crystal  symmetry  functional  remark  mixing energy relative to Ga4Te2SeS and Al4Te2SeS in the P3m1 structure [meV atom⁻¹]
trigonal Ga2Al2Te2SeS  P3m1, no. 156  vdW-DF-cx  doubtful: it includes the strain energy of another functional's geometry  30.80